First-principles data

formula	symmetry	theory	remark	total magnetic moment per atom [Bohr magnetons per atom]
La6VN	#129	DFT (r2SCAN)	-	0.00
Bi3GaTe6	#164	r²SCAN+rVV10	-	0.00
LuYMnAl3	#186	DFT (r2SCAN)	the magnetic order is undecided	0.58
HfNbC2	#166	DFT (r2SCAN)	-	0.00
Mg2Fe2Se5	C2/m	r²SCAN+rVV10	-	0.00
NaBaTaReO6	#216	DFT (PBEsol)	-	0.00
GaMo3N5	#8	DFT (r2SCAN)	-	0.00
Fe2Ni2Ir	P4/nmm	DFT (r2SCAN)	the magnetic order is undecided	1.30
SrCaAu2As2	#51	r²SCAN+rVV10	-	0.00
Zn3GeO5	#166	DFT (r2SCAN)	-	0.00
1T'''-MoS2	-	r²SCAN+D4	-	0.00
TaNSe	#59	B3LYP	-	0.00
Cr5Ge	P-3m1	DFT (r2SCAN)	-	0.33
Nb2Mn3Zn	#194	DFT (r2SCAN)	-	0.00
B6As	#63	DFT (r2SCAN)	-	0.00
TlAlTe2	I-42d	DFT (r2SCAN)	-	0.00